Computed values

Crystal	Symmetry	Theory	Hole mass (harmonic mean over directions) [m_e]
monoclinic ScAgS<sub>2</sub>	No. 5	LDA	0.599
CsIrSe2	R3m	r²SCAN	0.847
Na2HfTeO6	R-3	r²SCAN	3.042
rhombohedral CsRbK<sub>2</sub>BeAs<sub>2</sub>	No. 160	SCAN	1.593